Calculated properties

[hybrid DFT (HSE06)] wurtzite AlN [P63mc], O on N's site next to O on N's site, charge -1, spin 1/2, about C1 symmetry, nucleus: Al with 4 N at 1.85 to 1.90 Å, 5.32 Å from the atom with the most spin (remark: this charge is never the stable one; the isotropic part lacks core polarization): ²⁷Al Fermi contact coupling A_iso = 28.3 MHz, ²⁷Al anisotropic hyperfine constant b (A∥ = a + 2b) = 1.38 MHz
[PBEsol on HSE06 geometries] α-Al2O3 [R-3c], La on Al's site next to interstitial O, charge -1, spin 1/2, about C1 symmetry, nucleus: Al with 6 O at 1.82 to 2.18 Å, 1.85 Å from the atom with the most spin (remark: this charge is never the stable one; the isotropic part lacks core polarization): ²⁷Al Fermi contact coupling A_iso = -11.3 MHz, ²⁷Al anisotropic hyperfine constant b (A∥ = a + 2b) = 0.82 MHz